Simulation summary

DFT-PBE predicts that Hf2CS MAX phase in P6_3/mmc has a bulk modulus K of 175 GPa.
DFT-r2SCAN predicts that marcasite-type manganese diantimonide in Pnnm has a bulk modulus K of 54 GPa.